crystal & system & theory & remark & log10(k/s⁻¹) from the adsorbed state at 250 °C \\
\hline
non-crystalline SiO$_2$ with 4.1 surface OH groups per square nanometer & reaction [C2H3O2]* + Ru(acac)2(CO)2 → [C2H3O2]Ru(acac)2(CO)* + CO (Ru(acac)2(CO)2 = bis(acetylacetonato)dicarbonylruthenium) at a full inhibitor layer of acetic acid (bound by AcOH + OH* → C2H3O2* + H2O; 3.4 per nm²), 1.45 nm² cell, gas at 10 Pa & transition-state theory on ωB97M-V//r2SCAN+rVV10 & not checked against measurements; an unconfirmed saddle; crowded by its periodic images; one patch of a glass that a learned potential made; the slab has a lower form; with estimated vibrations & -8.9 \\